Simulation summary

RPBE on r2SCAN geometries predicts that the fault with slip vector ½ × 1/6[11-2] on (111) in a random fcc Al0.917Li0.083 alloy (in the absence of segregation) (remark: not checked against measurements) has a generalized stacking fault energy of 146 mJ/m². PBEsol on r2SCAN geometries gives the midpoint of the slip by 1/2[1-11] on (110) in a random bcc W0.917Si0.083 alloy (without segregation) (remark: not checked against measurements) a generalized stacking fault energy of 1522 mJ/m². RPBE on r2SCAN geometries predicts that the halfway point of 1/2[1-11] slip on the (110) plane of W (space group Im-3m) (using a short periodic cell) (remark: not checked against measurements) has a generalized stacking fault energy of 1709 mJ/m². r²SCAN predicts that random bcc W0.75Re0.25 at a shear displacement of b/2 on the (110) plane (b = 1/2[1-11]) (in the absence of segregation) (remark: not checked against measurements) has a generalized stacking fault energy of 1498 mJ/m². r²SCAN predicts that the fault with slip vector ½ × 1/6[11-2] on (111) in a random fcc Cu0.833Zn0.167 alloy (in the absence of segregation) (remark: not checked against measurements) has a generalized stacking fault energy of 154 mJ/m². RPBE on r2SCAN geometries gives the midpoint of the slip by 1/6[11-2] on (111) in a random fcc Al0.917Ag0.083 alloy (without segregation) (remark: not checked against measurements) a generalized stacking fault energy of 144 mJ/m². PBEsol on r2SCAN geometries gives the midpoint of the slip by 1/6[11-2] on (111) in a random fcc Ag0.75Cu0.25 alloy (without segregation) (remark: not checked against measurements) a generalized stacking fault energy of 109 mJ/m². PBEsol on r2SCAN geometries predicts that the halfway point of 1/3[1-100] slip on the (0001) plane of Ti (space group P6_3/mmc) (using a short periodic cell) (remark: not checked against measurements) has a generalized stacking fault energy of 342 mJ/m². PBEsol on r2SCAN geometries predicts that the fault with slip vector ½ × 1/6[11-2] on (111) in a random fcc Cu0.917Si0.083 alloy (in the absence of segregation) (remark: not checked against measurements) has a generalized stacking fault energy of 151 mJ/m². RPBE on r2SCAN geometries predicts that the midpoint of the slip by 1/2[1-11] on (110) in a random bcc Mo0.75Nb0.25 alloy (without segregation) (remark: not checked against measurements) has a generalized stacking fault energy of 1415 mJ/m². RPBE on r2SCAN geometries gives the fault with slip vector ½ × 1/6[11-2] on (111) in a random fcc Cu0.917In0.083 alloy (in the absence of segregation) (remark: not checked against measurements) a generalized stacking fault energy of 106 mJ/m². r²SCAN gives the fault with slip vector ½ × 1/6[11-2] on (111) in a random fcc Ag0.25Au0.75 alloy (in the absence of segregation) (remark: not checked against measurements) a generalized stacking fault energy of 89.0 mJ/m². PBEsol on r2SCAN geometries gives the midpoint of the slip by 1/2[1-11] on (110) in a random bcc W0.917Ti0.083 alloy (without segregation) (remark: not checked against measurements) a generalized stacking fault energy of 1875 mJ/m². RPBE on r2SCAN geometries predicts that the fault with slip vector ½ × 1/6[11-2] on (111) in a random fcc Ag0.833Mg0.167 alloy (in the absence of segregation) (remark: not checked against measurements) has a generalized stacking fault energy of 77.9 mJ/m². RPBE on r2SCAN geometries predicts that the halfway point of 1/6[11-2] slip on the (111) plane of Ag (space group Fm-3m) (using a short periodic cell) (remark: not checked against measurements) has a generalized stacking fault energy of 82.6 mJ/m². r²SCAN predicts that the fault with slip vector ½ × 1/6[11-2] on (111) in a random fcc Cu0.25Pd0.75 alloy (in the absence of segregation) (remark: not checked against measurements) has a generalized stacking fault energy of 202 mJ/m².